Computed values

With r²SCAN, we obtain for Rb2TeCl4Br2 (I4/mmm) a formation energy from the elements of -1.43 eV per atom.

With PET-MAD-S 1.6 (machine-learned potential), we obtain for Y4N2STe2 (C2/m) a formation energy from the elements of -2.00 eV per atom.

With r2SCAN+rVV10, we obtain for Ti4ZrS10 (P-3m1) (remark: doubtful: it includes the strain energy of another functional's geometry) a formation energy from the elements of -1.61 eV per atom.

Calculations on C10F8 (P21/c) with PBEsol+D3(BJ) (remark: doubtful: it includes the strain energy of another functional's geometry) yield a formation energy from the elements of -0.74 eV per atom.